Computed values

According to AM05, monoclinic SrPbHgO2Cl2 [Cm] (same cell size and shape as BaPbHgO2Cl2) has a calculated smallest direct gap of 2.946 eV.